Calculated properties

Crystal	System	Theory	Remark	⁷¹Ga quadrupolar coupling constant C_Q [MHz]	Electric field gradient asymmetry parameter
amorphous InGaZnO4 of low density (5.53 g/cm³)	Ga atom (bonded to 4 O; 3.40 Å from the defect) at an O vacancy holding one H (charge -1; as H on metal; the missing O was bonded to 1 In, 1 Ga and 2 Zn; nearest metals Ga at 1.9 Å, Zn at 2.0 Å, In at 2.2 Å, Zn at 2.7 Å and Ga at 3.5 Å)	DFT-r2SCAN	such values missed their lab check; a learned potential made the glass; it may ionize in a larger cell; metals trap two of the electrons, and in HSE06 such forms are almost never as stable as charge +1	11.6	0.61